Simulation summary

HISS predicts that Hf4Ta4GaSi3 (P2) has a N(E) within ~0.4 eV of EF of 0.377 states/eV per atom. r2SCAN+SOC gives an Au atom occupying an Ag lattice site in Ti2AgAl3 (C2/m) (1 of 6 replaced) a substitutional energy of -0.97 eV. r2SCAN meta-GGA gives a neutral Al vacancy (3-fold site) in Sr5InAl8 (R-3m) (28-atom cell, from the pure elements) a defect formation energy of 1.38 eV. DFT-LDA predicts that the (110) facet of CdPo (F-43m) (slab thickness = 9.5 Å) has an electron affinity χ of 4.36 eV.